First-principles data

Crystal, System, Theory, Result
fourth transition state in the aqueous cleavage of the Si-N bond of Si(NH2)(OH)2-NH2 (a cluster model of silicon nitride) by OH⁻, "3 further explicit waters, etchant at 1 mol/L, associative path; at this point: H transfer", B3LYP-D4/C-PCM, r(Si–N_leaving) 1.893 angstrom; imag. freq. (abs. value) 1039 cm-1
second intermediate in the aqueous cleavage of the Si-N bond of SiF3-N(SiH3)2 (a cluster model of silicon nitride) by HF with H3PO4, "3 further explicit waters, etchant at 1 mol/L, its parts already together, associative path; at this point: adduct", B3LYP-D4/C-PCM, r(Si–N_leaving) 1.939 angstrom